Computed values

Crystal & Case & Functional & Remark & Surface-normal component of the infrared intensity per cell [km/mol] \\
\hline
amorphous SiO$_2$ with 4.1 OH/nm² & band of the rock of CH3 bonded to Si (mixed with the motion of the slab's own bonds; the 2nd highest in wavenumber of 3 such; 3 modes per cell) at the reacting site after the step O-H* + SiMe3(NC4H8) → O-SiMe2(NC4H8)* + CH4, 1.5 nm² cell & rev-vdW-DF2 & not checked against measurements; one small patch, and a learned potential made the glass; the product may have lower forms & 7.8 \\